According to r2SCAN, LaAuGa (P6₃/mmc) has an energy of formation of -0.9 eV/atom.
At the PBEsol level, CaAs₂O₆ (P3̄1m) (on the lattice of CaSb2O6) shows a mean distance to the nearest neighbour of 1.999 Å and a mean distance from the As site to its 6 nearest neighbours of 1.935 Å.
At the PBEsol level, Mg₂Ni₃B (R3̄m) shows an elastic constant C33 of 286.3 GPa, an elastic constant C44 of 64.14 GPa, a Drude plasma energy (mean over directions) of 3.982 eV, a Drude plasma energy (in the basal plane) of 3.004 eV, a Drude plasma energy (along c) of 5.434 eV and a resistivity times mean free path, ρλ (mean over directions) of 12.79 10⁻¹⁶ Ω m².
At the PBEsol level, TaNb3C4 (Pm-3m) (remark: doubtful) shows a density of states within about 0.4 eV of the Fermi level of 0.343 states/eV per atom.